{"compound": "Al2Ge2O7", "space_group": "#15", "method": "G₀W₀@r2SCAN (with r2SCAN's spin-orbit coupling added)", "theoretical E_g^dir (G0W0+SOC) [eV]": 7.01, "theoretical energy difference between the lowest direct and fundamental quasiparticle gaps (G₀W₀ including spin–orbit coupling) [eV]": 0.00}